compound & space group & case & method & remark & result & experimental value \\
\hline
Y$_2$ScInN$_4$ & I4/mmm & - & r²SCAN+SOC & doubtful: it includes the strain energy of another functional's geometry & ΔH$_f$ -1.5 eV/atom & - \\
PdNi & C2/m & - & DFT-PBEsol & - & minimum interatomic distance 2.466 Å & - \\
Sc2InGaN4 & I4/mmm & - & DFT-PBEsol & - & G$_H$ 128.9 GPa; E$_{VRH}$ 316.6 GPa & - \\
Zr3Al & Pm-3m & (111) surface, 7.6 Å film & DFT-PBE & - & calculated E$_g$ 0.0 eV & bulk Zr3Al (Pm-3m): band gap 0 eV (a metal, no gap) \\